Task: estimate the r2SCAN+SOC result for Va_Sc^{0} (12-fold site) in AuPd2Sc5 [I4/mcm] (32-atom supercell, elemental reference states) (remark: doubtful: it includes the strain energy of another functional's geometry).
Answer: E_form 2.15 eV